DFT results

* Nd3NiGaS7 in P63: r²SCAN (remark: 4f levels left out) calculated E$_g$ 1.6 eV
* BiMgGa$_2$O$_6$ in C2/c, monoclinic: HSE calculated E$_g$ 0.8 eV
* Co$_3$NiPt$_{12}$ in P4/mmm, tetragonal: r²SCAN calculated E$_g$ 0.0 eV
* Na$_2$W$_4$O$_{13}$ in C2/m, monoclinic: HSE calculated E$_g$ 2.5 eV [experiment: Na2W4O13 (P-1): band gap 3.1 eV]
* Rb3Ag2CrBr9 in P-3m1: HSE calculated E$_g$ 0.0 eV
* GeSb$_3$Te$_6$ in P2$_1$/m, monoclinic: r2SCAN+rVV10 calculated E$_g$ 0.0 eV
* Sc11Co4Al9 in Cmmm: r²SCAN calculated E$_g$ 0.0 eV
* ordered RbGdTe$_{1.5}$S$_{0.5}$ in P3m1, trigonal: HSE calculated E$_g$ 1.8 eV